With GW (G0W0 from PBE), we obtain for Ag2YInTe4 (I-4, no. 82) a computed band gap of 1.77 eV.

With PET-MAD-S 1.6 (machine-learned potential), we obtain for Al4P2AsSb (Cm, no. 8) a formation enthalpy of -0.53 eV per atom.

With DFT-PBEsol, we obtain for rutile (TiO2) (+3% uniaxial strain along [001]) a computed band gap of 1.77 eV. In the lab, unstrained TiO2 (rutile, P42/mnm) shows a band gap of 3.03 eV (direct forbidden).

Calculations on ordered Sn0.5Ge0.5Te (P21/m, no. 11) with HSE06@PBE yield a computed Eg (direct) of 0.457 eV.

Calculations on Na6Cl5Br (Cmmm, no. 65) (-0.5% biaxial strain in the (010) plane) with DFT-PBE yield a static dielectric constant of 6.6.

With MACE-MPA-0 (machine-learned potential), we obtain for In6Sn (C2/m, no. 12) (-1.5% biaxial strain in the (001) plane) (remark: doubtful: it relaxed to a cell whose proportions differ from the given one's by over 8%) an E(ε) − E(0) of 0.947 meV per atom and an average in-plane stress (tensile positive) of -0.380 GPa.

Calculations on YRu2Si2 (I4/mmm, no. 139) (at 8 GPa) with RPBE yield a volume per atom of 16.2 Å³ per atom.

Calculations on ZnTaN2 (P-6m2, no. 187) (on the lattice of MnTaN2) with DFT-PBE yield an average nearest-neighbor distance ⟨dNN⟩ of 2.145 Å and an average Zn-site bond length (6 nearest neighbors) of 2.200 Å.